Calculated properties

Formula  Space group  System  Functional  Remark  Formation energy [eV atom⁻¹]  expt.
B-Nb₂O₅  -  -  AM05  doubtful: it includes the strain energy of another functional's geometry  -2.80  Nb2O5 (phase not stated): formation enthalpy -1896.5 kJ/mol
orthorhombic RhMg₂  Cmcm  -  r2SCAN  -  -0.40  -
In2CrTeO8  Cmmm  -  r2SCAN  -  -1.64  -
monoclinic AlIn₇P₄As₄  Pm  -  PBEsol  -  -0.22  -
tetragonal VNbTa₂O₁₀  P4̄m2  -  TPSS  -  -2.62  -
monoclinic Y₆SiC₂I₆  C2/m  -  rev-vdW-DF2  -  -1.28  -
Be4Si4SbNAs6  P1  -  HSE06  -  -0.22  -
monoclinic Sn₃CuAu₂  C2/m  -  r²SCAN+SOC  doubtful: it includes the strain energy of another functional's geometry  -0.10  -
cubic PtS₂  Fd3̄m  -  MACE-MPA-0+D3(BJ) (machine-learned potential)  -  -0.41  PtS2 (P-3m1): formation enthalpy -26 kcal/mol (298 K)
cubic InCu₂Mg  Fm3̄m  -  r²SCAN+SOC  doubtful: it includes the strain energy of another functional's geometry  -0.09  -
orthorhombic Zr₂PdCo₃Si₄  C222  -  r2SCAN  -  -0.74  -
trigonal Nb₂CSe₂  P3̄m1  two-dimensional crystal, 1 layer  PET-OMat-S (machine-learned potential)  doubtful: it includes the strain energy of another functional's geometry  -0.78  -
triclinic Hg₂RbCs  P1̄  -  r2SCAN  -  -0.25  -
orthorhombic Al₂In₃As₄Sb  Imm2  -  WC  doubtful: it includes the strain energy of another functional's geometry  -0.25  -
monoclinic NiPdTaTe₃  P2₁/m  two-dimensional crystal, 1 layer  PET-OMat-S (machine-learned potential)  doubtful: it includes the strain energy of another functional's geometry  -0.39  -
Pt5PdTe9S3  Cm  -  BEEF-vdW  doubtful: it includes the strain energy of another functional's geometry  -0.27  -